CaNbRh2, (110) film, about 9 Å thick (on the ordered crystal's own axes), with Li for the outermost Ca
functional: HSE
work function φ: 3.96 eV

ScRu₂Bi, thin (110)-oriented layer, ca. 9 Å thick
functional: GGA-PBEsol
work function φ: 4.08 eV

Cs2OsCl6 (Fm-3m), (111) surface, 11.7 Å film
functional: AM05
work function φ: 4.52 eV

WMo2Si6 (Fmmm), (010) surface, 7.8 Å film
functional: r2SCAN+SOC
work function φ: 4.57 eV

Fe5WSi4 (P4/mmm), (110) surface, 7.7 Å film
functional: HSEsol
work function φ: 4.83 eV

BaSrIn, thin (110)-oriented layer, ca. 14 Å thick
functional: GGA-PBEsol
work function φ: 2.76 eV

Nb₃VTe₈, antimony incorporated on the tellurium sublattice (next to 2 Nb and 1 V) in a sheet, 12.5% Sb doping
functional: LDA
remark: not the ground state; doubtful
work function φ: 4.89 eV

HfTaSe (P4/nmm), isolated sheet, N = 3 layers
functional: vdW-DF3-opt2
work function φ: 4.25 eV

In2Ga6Se7S, I substituting for Se (site 1 of 7) in a sheet, 1 in 14
functional: HSE
remark: doubtful
work function φ: 4.36 eV

V₂Pt₃Se₅Te₅ (Cm), isolated sheet, 1L
functional: r2SCAN+D3(BJ)
remark: doubtful
work function φ: 4.74 eV

Cr₄Ni (Fmmm), (010)-oriented surface, 7.7 Å thick film
functional: vdW-DF2
work function φ: 5.04 eV

Pd4Cu (I4/mmm), (110) surface, 3.9 Å film
functional: HSE
work function φ: 4.96 eV

Au₂GaTe₃ (Cc), (010)-oriented surface, 13.1 Å thick film
functional: r2SCAN+SOC
work function φ: 5.05 eV

VCr (Imma), (110)-oriented surface, 3.5 Å thick film
functional: LDA
remark: doubtful
work function φ: 4.10 eV

Pd8Si2S (C2/m), (110) surface, 11.5 Å film
functional: r²SCAN
work function φ: 4.55 eV

Ca₂Ir₂In (P4/mbm), (100)-oriented surface, 13.7 Å thick film
functional: r2SCAN+SOC
work function φ: 2.95 eV

PtPdSi₄ (R3̄m), (112̄0)-oriented surface, 8.2 Å thick film
functional: r²SCAN
work function φ: 4.68 eV

Zr₄Zn₃Al (P4/mmm), (110)-oriented surface, 8.6 Å thick film
functional: LDA
work function φ: 4.05 eV

V₅Cr₄ (I4/mmm), (100)-oriented surface, 8.7 Å thick film
functional: GGA-PBEsol
work function φ: 4.17 eV

Mg₄Au₃Cu (R3̄m), (112̄0)-oriented surface, 9.1 Å thick film
functional: r²SCAN
work function φ: 4.02 eV

Ni₅AsTe₂, phosphorus incorporated on the arsenic sublattice in a sheet, 1/4 substitution
functional: r²SCAN
work function φ: 4.32 eV

CoPt2Ni (Pmm2), (110) surface, 8.6 Å film
functional: GGA-PBEsol
work function φ: 5.46 eV

V₅Al₂ (C2/m), (100)-oriented surface, 13.7 Å thick film
functional: HSE
work function φ: 3.95 eV

Nb₈V₂Mo (C2/m), (100)-oriented surface, 15.1 Å thick film
functional: GGA-PBEsol
work function φ: 4.05 eV

Zr₂NiP₂ (P6₃/mmc), (101̄0)-oriented surface, 6.5 Å thick film
functional: GGA-PBEsol
work function φ: 3.86 eV

TiW2AgAl5 (Fmm2), (010) surface, 20.2 Å film
functional: WC
work function φ: 4.31 eV

Zr₃ZnIn₂ (P4/mmm), (110)-oriented surface, 8.7 Å thick film
functional: LDA
work function φ: 4.13 eV

Mg₂Pd₃As₂ (C2/m), (100)-oriented surface, 9.5 Å thick film
functional: LDA
work function φ: 4.79 eV

La₃ZnAl₃Si₂ (P6̄2m), (101̄0)-oriented surface, 18.7 Å thick film
functional: r²SCAN
work function φ: 2.39 eV

Mg₆PtAg₂ (P3̄m1), (101̄1)-oriented surface, 11.0 Å thick film
functional: r2SCAN+SOC
work function φ: 3.33 eV

Ga-III (I4/mmm), (110)-oriented surface, 14.0 Å thick film
functional: r2SCAN+rVV10
work function φ: 4.43 eV
expt.: Ga (α-Ga, Cmce): work function = 4.35 eV

MnIr₂Al₄ (R3̄m), (0001)-oriented surface, 13.4 Å thick film
functional: PBEsol+SOC
work function φ: 4.20 eV